Computed values

Ni1 Pd1 Si1 (space group P4/nmm, tetragonal) / GGA-PBEsol / stiffness matrix element C33: 365.0 GPa / stiffness matrix element C44: 82.27 GPa / Drude ħω_p (rms average over x, y and z): 3.585 eV / ab-plane unscreened plasma frequency: 3.689 eV / c-axis unscreened plasma energy: 3.367 eV / mean ρ$_0$ × λ over crystal directions: 26.35 10⁻¹⁶ Ω m²
Ca2ZnPtN (space group P4/mmm) / GGA-PBEsol / stiffness matrix element C33: 178.3 GPa / stiffness matrix element C44: 45.93 GPa / Drude ħω_p (rms average over x, y and z): 4.432 eV / ab-plane unscreened plasma frequency: 4.186 eV / c-axis unscreened plasma energy: 4.885 eV / mean ρ$_0$ × λ over crystal directions: 14.42 10⁻¹⁶ Ω m²
C1 Ca1 In1 Y2 (space group P4/mmm, tetragonal) / GGA-PBEsol / stiffness matrix element C33: 116.8 GPa / stiffness matrix element C44: 44.36 GPa / Drude ħω_p (rms average over x, y and z): 2.494 eV / ab-plane unscreened plasma frequency: 2.620 eV / mean ρ$_0$ × λ over crystal directions: 20.07 10⁻¹⁶ Ω m² / in-plane ρλ product: 18.34 10⁻¹⁶ Ω m²
C1 N1 Ta4 (space group P$\bar{3}$m1, trigonal) / GGA-PBEsol / stiffness matrix element C33: 491.2 GPa / stiffness matrix element C44: 135.8 GPa / Drude ħω_p (rms average over x, y and z): 5.361 eV / ab-plane unscreened plasma frequency: 5.098 eV / c-axis unscreened plasma energy: 5.852 eV / mean ρ$_0$ × λ over crystal directions: 11.22 10⁻¹⁶ Ω m²
C1 N3 Ti3 V1 (space group R3m, rhombohedral) / GGA-PBEsol / stiffness matrix element C33: 552.4 GPa / stiffness matrix element C44: 228.3 GPa / Poisson's ratio (Hill): 0.219 / longitudinal sound velocity v$_l$ (polycrystalline): 10.18 km/s / transverse sound velocity v$_t$ of the polycrystalline aggregate: 6.106 km/s / θ$_D$ from elastic constants: 960.4 K
Ba1 Cu2 N1 Si2 (space group I4/mmm, tetragonal) / vdW-DF3-opt2 / stiffness matrix element C33: 221.9 GPa / stiffness matrix element C44: 40.97 GPa / Poisson's ratio (Hill): 0.295 / longitudinal sound velocity v$_l$ (polycrystalline): 5.409 km/s / transverse sound velocity v$_t$ of the polycrystalline aggregate: 2.914 km/s / θ$_D$ from elastic constants: 380.4 K
Mo1 Pt4 (space group I4/m, tetragonal) / GGA-PBEsol / stiffness matrix element C33: 433.3 GPa / stiffness matrix element C44: 162.3 GPa / Poisson's ratio (Hill): 0.313 / longitudinal sound velocity v$_l$ (polycrystalline): 4.905 km/s / transverse sound velocity v$_t$ of the polycrystalline aggregate: 2.561 km/s / θ$_D$ from elastic constants: 346.3 K
Sc2CuGa3 (space group P3m1) / GGA-PBEsol / stiffness matrix element C33: 147.8 GPa / stiffness matrix element C44: 80.26 GPa / Drude ħω_p (rms average over x, y and z): 2.596 eV / ab-plane unscreened plasma frequency: 2.950 eV / c-axis unscreened plasma energy: 1.679 eV / mean ρ$_0$ × λ over crystal directions: 34.73 10⁻¹⁶ Ω m²
ordered PbGe$_{0.5}$Sn$_{0.5}$ (space group R$\bar{3}$m, rhombohedral) / HSE / stiffness matrix element C33: 72.54 GPa / stiffness matrix element C44: 17.01 GPa / Poisson's ratio (Hill): 0.280 / longitudinal sound velocity v$_l$ (polycrystalline): 2.964 km/s / transverse sound velocity v$_t$ of the polycrystalline aggregate: 1.638 km/s / θ$_D$ from elastic constants: 165.9 K
B1 Li1 O4 Sn1 (space group I$\bar{4}$, tetragonal) / GGA-PBEsol / stiffness matrix element C33: 102.6 GPa / stiffness matrix element C44: 47.48 GPa / Poisson's ratio (Hill): 0.284 / longitudinal sound velocity v$_l$ (polycrystalline): 5.629 km/s / transverse sound velocity v$_t$ of the polycrystalline aggregate: 3.089 km/s / θ$_D$ from elastic constants: 459.5 K
SrLa3Al8 (space group P3m1) / GGA-PBEsol / stiffness matrix element C33: 90.74 GPa / stiffness matrix element C44: 37.10 GPa / Poisson's ratio (Hill): 0.254 / longitudinal sound velocity v$_l$ (polycrystalline): 5.091 km/s / transverse sound velocity v$_t$ of the polycrystalline aggregate: 2.924 km/s / θ$_D$ from elastic constants: 344.5 K
Ba4 Br1 F1 N2 (space group R$\bar{3}$m, rhombohedral) / PBEsol0 / stiffness matrix element C33: 79.91 GPa / stiffness matrix element C44: 23.60 GPa / Poisson's ratio (Hill): 0.300 / longitudinal sound velocity v$_l$ (polycrystalline): 3.791 km/s / transverse sound velocity v$_t$ of the polycrystalline aggregate: 2.027 km/s / θ$_D$ from elastic constants: 230.4 K